Within r2SCAN+rVV10, antifluorite Rb2S (space group Fm-3m) is found to have an electron effective mass m<sub>n</sub>* (density of states) of 0.36 m_e, a conduction band effective density of states N<sub>c</sub> at 300 K of 5.3e+18 per cm³, a spacing of the two lowest CBs of 2.73 eV, a hole eff. mass of 4.5 m_e, a valence-band density-of-states effective mass of 17 m_e and an effective density of states for holes at T = 300 K of 1.8e+21 per cm³. Within DFT (r2SCAN), Y4SiAs2Se (space group I-4m2) is found to have a DOS at the Fermi level of 0.12 per eV per atom. C<sub>14</sub>H<sub>16</sub>CuF<sub>6</sub>N<sub>8</sub>O<sub>6</sub>S<sub>2</sub> (space group P-1) was studied in r2SCAN+rVV10, where its spacing between the uppermost valence band and the next one of like spin equals 0.35 eV and its splitting between the highest spin-up and highest spin-down valence states equals 0.30 eV. Within DFT (r2SCAN), Ca<sub>2</sub>Au<sub>3</sub>Ga (space group Pmm2) is found to have a second-order elastic constant C<sub>11</sub> of 58.4 GPa, a second-order elastic constant C<sub>12</sub> of 46.7 GPa, a second-order elastic constant C<sub>13</sub> of 35.3 GPa, a second-order elastic constant C<sub>22</sub> of 125 GPa, a second-order elastic constant C<sub>23</sub> of 89.4 GPa and a second-order elastic constant C<sub>33</sub> of 132 GPa.